formula, space group, case, theory, result
zinc-blende Si0.5Ge0.5, #216, -, MS2, V/N 21.4 Å^3/atom
CoRuAl2, #123, "(110) face, film thickness 10.3 Å", DFT (PBEsol), surface energy γ 2.47 J m⁻²
ZrNi2, Fd-3m, "Y substituting for Zr, 1 in 8", DFT (PBE), cell parameter a 6.999 angstrom; avg. dopant–NN distance (16 neighbors) 2.974 angstrom; change in average atomic volume 1.241 %
Cu3Al4, #12, "Cd-on-Al substitution (next to 5 Al and 7 Cu), site fraction 1/20", DFT (r2SCAN), density of states within about 0.4 eV of the Fermi energy 0.327 states/eV per atom
GaAlAsSb, P3m1, "(11-20) surface, 6.3 Å film", DFT (PBE), ionization energy 5.06 eV
CaCdZn2O4, #38, -, DFT (PBE), direction-averaged hole mass mh (harmonic mean) 0.645 m0
ordered Ta0.25Nb0.75N, #187, "(11-20) face, film thickness 4.4 Å", DFT (PBEsol), surface energy γ 2.83 J m⁻²
ZrSnS4, #74, -, PET-OMAD-S (machine-learned potential), arithmetic mean of the Voigt and Reuss shear moduli 26.92 GPa; Young's modulus (Voigt–Reuss–Hill average) 66.37 GPa; polycrystalline Poisson's ratio ν (Hill average) 0.233; longitudinal sound speed in the polycrystalline material 4.350 km s⁻¹; transverse elastic wave velocity in the polycrystal 2.568 km s⁻¹; Debye temperature from elastic wave velocities 298.2 K
WMoS2Se2, #156, "Sc-on-W substitution, site fraction 1/4", r2SCAN+D3(BJ), theoretical occupied-unoccupied gap 0.000 eV
HfCoNiSi2, #12, "(010) face, film thickness 3.7 Å", DFT (PBEsol), surface energy γ 2.41 J m⁻²
Ga5As3Sb2, Cm, -, DFT (PBE), calculated density 5.188 g/cm³; average nearest-neighbor distance 2.530 angstrom; cell parameter a 13.90 angstrom; lattice constant b 4.205 angstrom; unit-cell parameter c 10.29 angstrom; conventional-cell β 119.6 °
Ta3Nb3P4N2, #1, -, PET-OMat-S (machine-learned potential), E_f -0.74 eV atom⁻¹